DFT results

Within rev-vdW-DF2, the reaction CoH(PF3)4* → Co(PF3)4* + H* on Co/Si-terminated CoSi(100) precovered with 2.6 PF3 per nm² (1.56 nm² cell) (remark: this method missed its lab check on clean surfaces' barriers) is found to have a barrier height from the adsorbed reactant to the transition state of 0.63 eV and an ETS − E(gas-phase reactant) of -0.15 eV. Within r2SCAN+rVV10//rev-vdW-DF2, the dissociation of adsorbed Rh(CH2CHCH2)2 into adsorbed Rh(CH2CHCH2)(CH2CHCH) and H on Rh(100) (remark: this method puts whole depositions too far uphill) is found to have a ΔrE for separately adsorbed species of -0.20 eV. A defect pair of a substitutional In impurity and a substitutional Bi impurity (In(Ge)–Bi(Ge)) in diamond-cubic germanium (at the measured lattice, charge 0, atom: Bi with 3 Ge at 2.67 Å and 1 In at 2.81 Å, part of the defect) was studied in r2SCAN ΔSCF (remark: such values missed their lab check, which had only other elements; one k-point can split like atoms by about 0.3 eV; the frozen core may make Bi's shifts too large), where its Bi 4f binding energy minus that of bismuth substituting for germanium in charge state +1 equals -0.52 eV, its initial-state term of ΔEB(Bi 4f) (reference: Bi on the Ge site, defect charge +1) equals -0.54 eV and its core-hole screening contribution to the Bi 4f binding-energy shift with respect to substitutional Bi_Ge with charge +1 equals 0.02 eV. Within r2SCAN on r2SCAN+rVV10 geometries, a C atom (bonded to 3 H and C; one of 2 alike) of intact adsorbed Et2S on bare (111)-oriented copper surface (coverage 1.14 per nm²) (remark: the hole is probably overscreened in this small cell) is found to have a net Bader charge of the core-ionized carbon atom, core-hole charge included of -1.10 e and a Bader electrons gained by the adsorbate upon core-hole creation (overestimates the charge transfer) of 0.47. Within r2SCAN on HSE06 geometries, a defect pair of a Si vacancy and a C substitutional on Si (V(Si)–C(Si)) in alpha-quartz silica in P3221 (charge -3, spin 1/2, about C1 symmetry, nucleus: C with 3 O at 1.20 to 1.35 Å, part of the defect, 8.78 Å from the atom with the most spin) (remark: HSE06, which gave the structure, may spread the hole too far) is found to have a Voronoi spin population of the atom of 0.000 electrons. Rh on Hf's site in HfZrO4 in Pc (net spin 0 μB at charge -1 and 1 μB at charge -2) was studied in DFT-HSE06 (remark: such values missed their lab check), where its Franck–Condon energy EFC in final charge state -1, from the ground-state geometry of initial charge state -2 equals 1.41 eV, its Huang–Rhys factor S for relaxation in charge state -1 from the geometry of charge state -2 equals 34, its effective vibrational quantum ħΩ at charge -1 along the generalized coordinate Q between charge states -1 and -2 equals 37 meV, its Franck–Condon energy EFC in final charge state -2, from the ground-state geometry of initial charge state -1 equals 1.50 eV, its Huang–Rhys factor S for relaxation in charge state -2 from the geometry of charge state -1 equals 43 and its effective vibrational quantum ħΩ at charge -2 along the generalized coordinate Q between charge states -1 and -2 equals 31 meV. Within r2SCAN molecular dynamics, the recoil ejection of O from the surface of pristine Ru(10-10) after an uptake of 6.5 O atoms nm⁻² (kick along the outward normal to the O atom, which has 3 O-Ru bonds to the surface and is outermost, 0.92 nm² cell at 0 K, one trajectory after a recoil of 6.101 eV) is found to have an O restoring force (t = 6.56 fs) of 4.54 eV/Å, an O restoring force (t = 14.88 fs) of 2.85 eV/Å, an O restoring force (t = 25.95 fs) of 1.70 eV/Å, an O restoring force (t = 39.97 fs) of 0.97 eV/Å and an O restoring force (t = 62.83 fs) of 0.38 eV/Å. Mg substitutionals on Ti sites at the (113) TB in C54 TiSi2 (1.4 solute atoms per nm², with a the shortest axis and c the longest) was studied in DFT-r2SCAN, where its shortest Mg-Si contact equals 2.60 Å, its shortest Mg-Ti contact equals 3.15 Å, its net Bader charge of the Mg solute atom equals 1.59 e and its expansion normal to the boundary relative to the clean boundary equals 0.06 Å. Within r2SCAN+rVV10//rev-vdW-DF2, the dissociation of adsorbed CH3C(CH2)OH into adsorbed CH3C(CH)OH and H on Pt(111) (remark: the same calculation in rev-vdW-DF2 missed its lab check) is found to have a barrier height from the adsorbed reactant to the transition state of 0.60 eV and an ETS − E(gas-phase reactant) of -1.22 eV. Within DFT-r2SCAN, a Zn atom (bonded to 4 O; 2.37 Å from the defect) at interstitial H (charge +1; as a hydroxyl; nearest metals Zn at 2.3 Å, Zn at 2.4 Å, Zn at 2.5 Å, In at 2.6 Å and Zn at 2.7 Å) in amorphous In-Zn oxide (In:Zn = 1:2) (remark: such values missed their lab check; a learned potential made the glass; includes a lasting rearrangement of the glass) is found to have a ⁶⁷Zn quadrupolar coupling constant C_Q of -15.7 MHz and an asymmetry ηQ of the quadrupole coupling tensor of 0.56. Within HSE06 ΔSCF on r2SCAN geometries, a random atom in amorphous In-Ga-Zn-O (In:Ga:Zn = 1:3:6) (defect-free) (remark: not checked against measurements; a learned potential made the glass) is found to have an average O 1s chemical shift from the mean oxygen binding energy in the defect-free film (64 sites) of -0.04 eV, a lowest of 64 site-resolved oxygen 1s binding-energy shifts, with the oxygen mean in the defect-free film taken as zero of -1.24 eV, a ΔBE(O 1s) relative to the O mean in the defect-free film (max of 64 sites) of 1.36 eV, an O 1s binding energy shift scatter (1σ, 64 sites) of 0.47 eV, a ΔBE(O 1s) vs. the defect-free film's O mean, avg. of the 8 sites bonded to 2 Ga + 1 Zn of 0.44 eV and a ΔBE(O 1s) vs. the defect-free film's O mean, avg. of the 3 sites bonded to 2 Ga + 2 Zn of 0.68 eV. acetylacetone in its enol form on bare Nb(110) (coverage 0.81 per nm², reacted: split into C5H7O2 (on Nb) and H (on Nb), 1 O-H bond opened) was studied in r2SCAN+rVV10 (remark: this method missed its lab check; other products may be lower), where its reactive adsorption energy relative to the gas-phase molecule (negative = exothermic) equals -5.25 eV. Within r2SCAN+rVV10, a 2-atom iron nucleus on the clean MgO(100) surface (unreacted with the surface) (remark: this method missed its lab check; the heaped form may be barely stable, or a saddle) is found to have an energy difference between heaped or upright and flat-lying structures (former minus latter) of 0.53 eV. the reaction Ni(CH2CHCH2)(Cp)* → Ni(CH2CHCH)(Cp)* + H* on Ni-terminated δ-Ni2Si(100) (axes b < a < c) precovered with 4.8 I per nm² (1.05 nm² cell) was studied in harmonic transition-state theory on RPBE//rev-vdW-DF2 (remark: the barrier may be too high, as the path starts above the reactants' lowest state; the layer rearranges into a higher form than its reference, and a lower one may exist; may be too fast, as any rise to the separated fragments isn't counted), where its decadic logarithm of the reactive sticking coefficient at 300 °C in the absence of blocking by the layer equals -27.6. A Sn substitutional on S (Sn(S)) in orthorhombic antimony sulfide (on the 4c site with 3 Sb neighbours at a mean 2.75 Å) was studied in DD-RSH-CAM, where its closest tin–sulfur distance, charge state 0 equals 2.59 Å, its Sn off-site displacement, q = 0 equals 0.74 Å, its closest tin–antimony distance, charge state -2 equals 2.84 Å and its Sn off-site displacement, q = -2 equals 0.27 Å. Within DD-PBE0 on r2SCAN geometries, an interstitial Ni atom in a-SiC:H with 42% H (Fermi level at mid-gap) (remark: not checked against measurements; the glass is a bond-switching model) is found to have a ground-state charge state of 0.00 e. hexafluorobutadiene adsorbed on GaN(0001), with OH on three in four of the top Ga atoms and H2O on the rest (coverage 0.95 per nm², intact) was studied in rev-vdW-DF2//r2SCAN+rVV10 (remark: not checked against measurements; the slab has an unscreened polarization field; the surface is metastable, as it has a lower form; at best metastable, as a reacted form is lower in r2SCAN+rVV10), where its energy of adsorption, negative when adsorption is favorable equals -0.33 eV. the C interstitial near the SiO2/4H-SiC(1-100) interface (0.6 Å into the amorphous SiO2 from interface 2, bonded to 1 O + 1 Si at charge +2, bonded to 3 Si at charge -2) was studied in HISS (remark: one site in one model; the same calculation in HSE06 missed its lab check), where its effective U for charge state +1 equals 0.99 eV. oxidation of the GeH3-H Ge-H bond by H2O2 in F⁻-containing aqueous solution (3 further explicit waters, etchant at 1 mol/L, its parts already together, one-step oxidation) was studied in PBE0-D3(BJ)/SMD//B3LYP-D4 (remark: this method missed its lab check; another saddle is lower in this method; ωB97M-V's barriers for Ge and SiGe are far above those from measured etch rates), where its Gibbs free energy barrier at 25 °C (largest rise from the reactants or any preceding minimum) equals 153.4 kJ/mol and its base-10 logarithm of the per-bond Eyring rate in s⁻¹ at 25 °C and a pre-associated etchant concentration of 1 mol L⁻¹ equals -14.1. Within HSE06 on r2SCAN geometries, an O atom (bonded to 2 In and 2 Zn; 3.37 Å from the defect) at an O vacancy holding two H (charge +2; as one H on metal and a hydroxyl; the missing O was bonded to 4 Zn; nearest metals Zn at 1.9 Å, Zn at 2.0 Å, Zn at 2.2 Å, Zn at 2.4 Å and Zn at 2.7 Å) in amorphous InZnO_x (In/Zn = 1/5) (remark: such values missed their lab check; a learned potential made the glass) is found to have a ¹⁷O C_Q of -2.65 MHz. self-trapped holes (a peroxide at charge +2) in amorphous InGaZnO4 (cooled at 270 K/ps) was studied in DD-PBE0 (remark: a learned potential made the glass; not checked against measurements, and a related check on crystals missed), where its σ[ε(+2/0)] across sites at the VBM equals 0.20 eV and its standard deviation over sites at the valence band maximum of the transition level ε(+2/0) relative to the VBM equals 0.22 eV. A surface O atom (bonded to 2 Hf, and to Si of the adsorbate; 0.1 Å above the adsorbate-free surface's top heavy atom; one of 2 alike) beside the adsorbed product of the step SiCl3* → SiCl2* + Cl* (earlier: Si2Cl6 dissociates at its bond to SiCl3; SiCl3 = trichlorosilyl) on clean monoclinic HfO2(-111) surface (coverage 0.76 per nm²) was studied in r2SCAN+rVV10 (remark: the product may have lower forms), where its shortest O-Hf bond distance equals 2.15 Å, its distance from O to its farthest bonded Hf neighbor equals 2.28 Å and its oxygen–silicon bond distance to the adsorbate equals 1.62 Å. Within DFT-r2SCAN, a freestanding 1.13 nm (10-11) film of tantalum disilicide in P6222 (29 atomic layers, both faces Si-terminated and cut 0.67 Å above the next Si layer, 300 K, current along [1-210], by projection on atomic spheres) is found to have a relative contribution of atomic layer 7 from the top (tantalum) to the ballistic conductance of 7.4 %, a relative contribution of atomic layer 8 from the top (silicon) to the ballistic conductance of 1.3 %, a relative contribution of atomic layer 9 from the top (silicon) to the ballistic conductance of 0.7 %, a relative contribution of atomic layer 10 from the top (silicon) to the ballistic conductance of 0.9 %, a relative contribution of atomic layer 11 from the top (silicon) to the ballistic conductance of 0.9 % and a relative contribution of atomic layer 12 from the top (silicon) to the ballistic conductance of 0.7 %. A Br interstitial defect (Br(i)) in IrAl in Pm-3m (most stable site, Br next to 2 Al and 4 Ir) was studied in DFT-r2SCAN (remark: the real crystal is probably full of vacancies, unlike this ideal one; rough, from a coarse k-mesh), where its defect relaxation volume equals 33.5 Å³.